| Crystal | Case | Method | Remark | Result |
|---|---|---|---|---|
| H-terminated Si(100)-(2×1) (one H per dimer atom) | band of the bend of CH bonded to two C and Hf (mixed with the C-C stretch of CH bonded to two C and Hf; the 3rd highest in wavenumber of 6 such; 6 modes per cell) at the reacting site after the step Si-H* + Hf(MeCp)2Me(OMe) → Si-Hf(MeCp)2(OMe)* + CH4, in-plane cell area of 1.2 nm² | r²SCAN+rVV10 | the product may have lower forms | lower end of the band's harmonic frequency range 1038 cm⁻¹; maximum harmonic wavenumber among the band's modes 1099 cm⁻¹; vibrational wavenumber (harmonic, probing field normal to the surface) 1057 cm⁻¹; harmonic wavenumber ν̃ probed by an in-plane electric field 1068 cm⁻¹ |
| hydroxylated (101) face of α-cristobalite SiO$_2$ with 4.9 OH nm⁻² present as single silanols | band of the antisymmetric C-H stretch of CH3 bonded to N (the 2nd highest in wavenumber of 3 such; 3 modes per cell) at the reacting site after the step Hf-O-H* + SiH(NMe2)3 → Hf-O-SiH(NMe2)2* + HNMe2 (earlier: HfCl4 binds at O-H and loses Cl as HCl, then H2O replaces the grafted group's Cl with OH, releasing HCl (three times)), in-plane cell area of 1.6 nm² | r²SCAN+rVV10 | such values missed their lab check in r2SCAN+rVV10; the product may have lower forms | lower end of the band's harmonic frequency range 3046 cm⁻¹; maximum harmonic wavenumber among the band's modes 3070 cm⁻¹ |
| ZrO$_2$(001) (monoclinic, hydroxylated, 7.5 bridging OH/nm²) | band of the bend of OH bonded to two Zr (mixed with the rock of CH3 bonded to Si; the lower in wavenumber of 2 such; 3 modes per cell) at the reacting site after the step O-H* + SiMe3(NMe2) → O-SiMe3* + HNMe2, in-plane cell area of 1.1 nm² | r²SCAN+rVV10 | such values missed their lab check in r2SCAN+rVV10; the product may have lower forms; less sure, as it couples to atoms that were held | lower end of the band's harmonic frequency range 614 cm⁻¹; maximum harmonic wavenumber among the band's modes 676 cm⁻¹; vibrational wavenumber (harmonic, probing field normal to the surface) 642 cm⁻¹; harmonic wavenumber ν̃ probed by an in-plane electric field 634 cm⁻¹ |
| bare Al(111) | band of the bend of CH bonded to two C and Ru (mixed with the bend of CH bonded to two C; the 3rd highest in wavenumber of 6 such; 3 modes per cell) at the reacting site after the step RuCp2 → Ru(C5H5)* + C5H5*, 1.1 nm² cell | r²SCAN+rVV10 | such values missed their lab check in r2SCAN+rVV10; the product may have lower forms | lower end of the band's harmonic frequency range 1062 cm⁻¹; maximum harmonic wavenumber among the band's modes 1067 cm⁻¹ |
| hydroxylated α-Al$_2$O$_3$(0001) (15.3 bridging OH/nm²) | band of the bend of OH bonded to two Al (mixed with the rock of CH3 bonded to Si; the 3rd highest in wavenumber of 3 such; 3 modes per cell) at the reacting site before the step O-SiMe3* + AlMe3 → O-AlMe2* + SiMe4 (earlier: SiMe3(NMe2) binds at O-H and loses NMe2 as HNMe2), in-plane cell area of 1.4 nm² | r²SCAN+rVV10 | such values missed their lab check in r2SCAN+rVV10 | lower end of the band's harmonic frequency range 824 cm⁻¹; maximum harmonic wavenumber among the band's modes 860 cm⁻¹; vibrational wavenumber (harmonic, probing field normal to the surface) 857 cm⁻¹; harmonic wavenumber ν̃ probed by an in-plane electric field 832 cm⁻¹ |